{"formula": "4H-silicon carbide", "case": "substitutional Nb impurity at the Si site (NbSi), 4H polytype, charge 0, spin 1/2, on the quasi-cubic site of Si, about C1 symmetry, nucleus: C with 3 Si at 1.86 to 1.87 Å and 1 Nb at 2.12 Å, 2.12 Å from the atom with the most spin", "xc": "HSE", "remark": "not fully relaxed", "¹³C isotropic hyperfine parameter a_iso [MHz]": -14.7, "¹³C anisotropic hyperfine parameter b (A∥ = a + 2b) [MHz]": 1.23, "Voronoi spin population of the atom [electrons]": 0.028, "s-orbital spin population in the atom's PAW sphere [electrons]": -0.002, "p contribution to the site's PAW-sphere spin magnetisation [electrons]": -0.006}